- FeNi2Pt [P4/mmm]: BLYP (remark: doubtful: it includes the strain energy of another functional's geometry) FeNi3–FePt3 mixing energy (Pm-3m endmembers as reference) -43.92 meV per atom